Task: estimate the GGA-PBEsol result for ordered Hg0.2Zn0.8S0.4Se0.6 (R3m) (-2.4% biaxial strain in (10-10), no Poisson relaxation).
Answer: strain energy Es 13.69 meV/atom and average in-plane stress (tensile positive) -4.108 GPa

Task: estimate the r²SCAN result for SnCaSr4S6 (C2/m).
Answer: E_onset (α = 10 μm⁻¹) 3.265 eV, reflectivity R(λ = 589 nm) 19.04 %, real refractive index (589 nm) 2.549, extinction coefficient k at 589 nm 0.000, real refractive index (193 nm) 1.889 and extinction coefficient k at 193 nm 1.261

Task: estimate the LDA result for ordered In0.5Al0.5Se0.25S0.75 (C2/m) (remark: doubtful: it includes the strain energy of another functional's geometry).
Answer: ΔEf -0.79 eV/atom

Q: What does r²SCAN give for ordered Sn0.5Si0.5O2 (Cc)?
A: The effective mass of electrons is 0.53 m₀.

Task: estimate the SevenNet-0 (machine-learned potential) result for ordered Cd0.25Hg0.75Se0.5Te0.5 (R3m) (pressure: 2 GPa).
Answer: volume per atom 32.0 A^3/atom

Q: What does r²SCAN give for CuRuSc2 (Fm-3m)?
A: The bulk modulus B0 is 125 GPa.

Task: estimate the rVV10 result for C5H10CdN4O4S2 (P212121) (remark: doubtful: the cell isn't fully relaxed).
Answer: effective mass of electrons 3.24 m₀

Task: estimate the r²SCAN result for CdTi2 (P63/mmc).
Answer: DOS within ~0.2 eV of EF 0.495 states/eV per atom, near-EF spin polarization 31.94 %, arithmetic mean of the Voigt and Reuss shear moduli 51.98 GPa, Hill-averaged Young's modulus 133.7 GPa, C11 188.8 GPa and C12 88.64 GPa